{"compound": "K2C4N4IBr", "space_group": "C2/m", "method": "DFT-PBEsol", "remark": "doubtful: the cell and its end members may not have kept one structure", "energy of mixing from KC2N2I and KC2N2Br in the C2/m structure [meV/atom]": 0.800}